DFT results

r2SCAN meta-GGA predicts that CrMn3Rh12 [No. 123] has a Cr local moment of -2.41 Bohr magnetons.

r2SCAN+U predicts that BaMo2(PO4)3 [No. 167] has a Mo local moment of 1.47 Bohr magnetons.

r2SCAN meta-GGA gives Ni5Pt2Cu [No. 139] a Pt local moment of 0.30 Bohr magnetons and a Cu local moment of 0.05 Bohr magnetons.

r2SCAN meta-GGA gives Fe2Co3Pt3 [No. 47] a Fe local moment of 3.28 Bohr magnetons.